When L12 Pd3V (biaxially strained by +0.5% in the (001) plane) is calculated with MACE-MPA-0 (machine-learned potential), the energy relative to the unstrained cell is 0.586 meV/atom and the mean in-plane stress, positive in tension is 1.237 GPa.
We ran PBEsol on rhombohedral ordered Sn0.5Ge0.5Se [R-3m, #166] (uniaxial strain ε = +3% along [11-20]) and found that its energy relative to the unstrained cell is 4.674 meV/atom and its uniaxial stress, positive in tension is 2.141 GPa.
We ran r²SCAN on monoclinic AlAs2GaIn2Sb2 [Cm, #8] (under uniaxial strain of +1.6% in the [001] direction, other dimensions fixed) and found that its energy relative to the unstrained cell is 2.200 meV/atom and its uniaxial stress, positive in tension is 1.555 GPa.
When rhombohedral MgPb3S3Se [R3m, #160] (ε_biax = +4.5% in the (0001) plane, all other strains zero) is calculated with PET-MAD-S 1.6 (machine-learned potential), the energy relative to the unstrained cell is 36.53 meV/atom and the mean in-plane stress, positive in tension is 4.753 GPa.
We ran PET-MAD-S 1.6 (machine-learned potential) on PdNiGe2 [P21/m] (-2.4% uniaxial strain along [001]) and found that its energy relative to the unstrained cell is 2.960 meV/atom and its uniaxial stress, positive in tension is -2.580 GPa.
When orthorhombic ordered Hf0.5Ti0.5Si2 [F222, #22] (ε_biax = +2.4% in the (001) plane, all other strains zero) is calculated with PBEsol (remark: doubtful), the energy relative to the unstrained cell is 17.37 meV/atom.
When hexagonal As4CsN3O6 [P6/mmm, #191] (shear strain of +1.8% between the [1-100] and [11-20] directions) is calculated with PET-OMat-S (machine-learned potential), the energy relative to the unstrained cell is 0.624 meV/atom and the shear stress is 0.573 GPa.
We ran SevenNet-0 (machine-learned potential) on Sc2SiSe [R-3m] (-1.5% uniaxial strain along [11-20]) and found that its energy relative to the unstrained cell is 0.622 meV/atom and its uniaxial stress, positive in tension is -0.632 GPa.
We ran PBEsol on SrZrO3 [Pnma] (+2.4% uniaxial strain along [100], other dimensions held) and found that its energy relative to the unstrained cell is 6.374 meV/atom and its uniaxial stress, positive in tension is 6.129 GPa.
When cubic ReSTe [F-43m, #216] (biaxially strained by +1% in the (111) plane) is calculated with PET-OMat-S (machine-learned potential), the energy relative to the unstrained cell is 2.050 meV/atom and the mean in-plane stress, positive in tension is 1.501 GPa.
When AgF2H [R-3m] (+2% biaxial strain in the (0001) plane) is calculated with PET-OMat-S+D3(BJ) (machine-learned potential), the energy relative to the unstrained cell is 0.972 meV/atom and the mean in-plane stress, positive in tension is 0.487 GPa.
When BaSr3Pt4Te4 [C2/m] (-1% uniaxial strain along [010]) is calculated with PBEsol, the energy relative to the unstrained cell is 0.647 meV/atom and the uniaxial stress, positive in tension is -0.833 GPa.
When hexagonal Al3BCo6Y2 [P-6m2, #187] (uniaxial strain ε = -1% along [0001]) is calculated with MACE-MPA-0 (machine-learned potential), the energy relative to the unstrained cell is 0.682 meV/atom and the uniaxial stress, positive in tension is -1.560 GPa.
We ran SevenNet-0 (machine-learned potential) on MgAg2TeSe4 [Imma] (+1% biaxial strain in the (010) plane, other dimensions held) and found that its energy relative to the unstrained cell is 1.570 meV/atom and its mean in-plane stress, positive in tension is 1.059 GPa.
We ran PBEsol on Li2Ba2BiSb [Imma] (-1% biaxial strain in the (001) plane) and found that its energy relative to the unstrained cell is 1.340 meV/atom and its mean in-plane stress, positive in tension is -0.632 GPa.
When Zn3CdHgSeTe4 [Pm] (-3% uniaxial strain along [010]) is calculated with SevenNet-l3i5 (machine-learned potential), the energy relative to the unstrained cell is 3.637 meV/atom and the uniaxial stress, positive in tension is -1.244 GPa.